{"compound": "GaVO4", "space_group": "Cmcm", "system": "on the lattice of AlVO4", "method": "r2SCAN meta-GGA", "mean distance to the nearest neighbour [Å]": 1.738, "mean distance from the Ga site to its 6 nearest neighbours [Å]": 1.953}
{"compound": "Sc2C", "space_group": "Fd-3m", "system": "on the lattice of Hf2C", "method": "r2SCAN meta-GGA", "mean distance to the nearest neighbour [Å]": 2.252, "mean distance from the Sc site to its 3 nearest neighbours [Å]": 2.252}
{"compound": "Hf2GaC", "space_group": "No. 166", "system": "+1.5% axial strain along [11-20] at fixed cross-section", "method": "r2SCAN meta-GGA", "mean distance to the nearest neighbour [Å]": 2.428, "shortest distance from Hf to its first shell of neighbours [Å]": 2.266, "longest distance from Hf to its first shell of neighbours [Å]": 2.285}
{"compound": "Sn3Si7", "space_group": "No. 119", "system": "keeping the Ge3Si7 lattice", "method": "r2SCAN meta-GGA", "mean distance to the nearest neighbour [Å]": 2.357, "mean distance from the Sn site to its 4 nearest neighbours [Å]": 2.570}
{"compound": "Zr2VB4", "space_group": "No. 71", "system": "keeping the Ta2VB4 lattice", "method": "r2SCAN meta-GGA", "mean distance to the nearest neighbour [Å]": 1.969, "mean distance from the Zr site to its 7 nearest neighbours [Å]": 2.425}
{"compound": "Cu7Ga", "space_group": "No. 225", "system": "keeping the Cu7Si lattice", "method": "r2SCAN meta-GGA", "mean distance to the nearest neighbour [Å]": 2.534, "mean distance from the Ga site to its 12 nearest neighbours [Å]": 2.534}
{"compound": "Ag2CuSn", "space_group": "No. 123", "system": "keeping the Pd2CuSn lattice", "method": "r2SCAN meta-GGA", "mean distance to the nearest neighbour [Å]": 2.772, "mean distance from the Ag site to its 12 nearest neighbours [Å]": 2.791}
{"compound": "Al2PSb", "space_group": "No. 26", "system": "(001) in-plane biaxial strain of +1%, no out-of-plane cell relaxation", "method": "r2SCAN meta-GGA", "mean distance to the nearest neighbour [Å]": 2.469, "shortest distance from Al to its first shell of neighbours [Å]": 2.394, "longest distance from Al to its first shell of neighbours [Å]": 2.686}
{"compound": "wurtzite CdTe", "system": "[11-20]–[1-100] shear strain: +3%", "method": "HSE06 hybrid DFT", "mean distance to the nearest neighbour [Å]": 2.835, "shortest distance from Cd to its first shell of neighbours [Å]": 2.835, "longest distance from Cd to its first shell of neighbours [Å]": 2.849}
{"compound": "BaAu2BAs", "space_group": "No. 107", "system": "keeping the BaIr2BAs lattice", "method": "r2SCAN meta-GGA", "mean distance to the nearest neighbour [Å]": 2.506, "mean distance from the Au site to its 2 nearest neighbours [Å]": 2.207}
{"compound": "PdPtGe", "space_group": "No. 129", "system": "keeping the PdNiGe lattice", "method": "r2SCAN meta-GGA", "mean distance to the nearest neighbour [Å]": 2.341, "mean distance from the Pt site to its 8 nearest neighbours [Å]": 2.504}
{"compound": "RbKCaSnO4", "space_group": "P2/m", "system": "+3% biaxial strain in the (001) plane, other dimensions held", "method": "r2SCAN meta-GGA", "mean distance to the nearest neighbour [Å]": 2.334, "shortest distance from Rb to its first shell of neighbours [Å]": 2.906, "longest distance from Rb to its first shell of neighbours [Å]": 3.008}
{"compound": "SrH4O2Cl2", "space_group": "No. 12", "method": "DFT (PBEsol)", "mean distance to the nearest neighbour [Å]": 1.408, "lattice constant c [Å]": 4.358, "mean distance from Cl to its 2 nearest neighbours [Å]": 2.129}
{"compound": "Na3AsSe4", "space_group": "No. 217", "system": "keeping the Na3PSe4 lattice", "method": "HSE06 hybrid DFT", "mean distance to the nearest neighbour [Å]": 2.575, "mean distance from the As site to its 4 nearest neighbours [Å]": 2.322}
{"compound": "Si3C", "space_group": "No. 160", "method": "r2SCAN meta-GGA", "mean distance to the nearest neighbour [Å]": 2.024, "shortest distance from Si to its first shell of neighbours [Å]": 1.912, "longest distance from Si to its first shell of neighbours [Å]": 2.340}
{"compound": "Sc3AsS2Se4", "space_group": "No. 8", "system": "+2.25% axial strain along [010] at fixed cross-section", "method": "r2SCAN+D3(BJ)", "mean distance to the nearest neighbour [Å]": 2.544, "shortest distance from As to its first shell of neighbours [Å]": 2.413, "longest distance from As to its first shell of neighbours [Å]": 2.539}